P3Ru (P-1) | r2SCAN+rVV10//rev-vdW-DF2 (remark: not checked against measurements) | heat of formation (from solid Ru and black phosphorus): -0.61 eV/atom